First-principles data

In$_{2}$SeS (space group P3m1), freestanding sheet, 3 layers thick by PBE+D3(BJ) (remark: doubtful) -> VBM depth below vacuum 5.8 eV